DFT results

full-Heusler TaRu2Al / PET-OMat-S (machine-learned potential) / average volume per atom: 14.8 Å³/atom
MgIn2 (Cm), (010) surface, 6.7 Å film / DFT-HSE06 (remark: doubtful: it includes the strain energy of another functional's geometry) / surface energy per unit area: 0.49 J/m²
SrYAuSe3 (010) surface (P21/m), 8.2 Å thick layer / DFT-HSE06 / calculated band-gap energy: 2.82 eV
Y2IrGa3 (P63/mmc) / MACE-MPA-0 (machine-learned potential) / average volume per atom: 18.6 Å³/atom